| crystal | symmetry | system | theory | remark | result |
|---|---|---|---|---|---|
| OsAl | Pm-3m | silver diffusion by exchange with a vacancy, substituting for Os, as a complex with a vacant Os site | PBEsol on r²SCAN geometries | not checked against measurements; an upper bound; activation energies built on it missed their lab check | migration energy for three-dimensional diffusion 3.17 eV; energy of the highest solute–vacancy exchange transition state above the lowest-energy solute–vacancy pair 1.90 eV |
| Au(111) + 3.4 O/nm² (adsorbed on the bare surface) | - | A = 0.87 nm² per surface cell | r²SCAN+rVV10 | a rebuilt layer, which a real surface needn't reach; from a provisional projection | bond-averaged O-Au ICOHP for added O atoms with Au coordination number 3 -2.79 eV; mean BO(O–Au) by ICOBI, added O bonded to 3 Au 0.38 |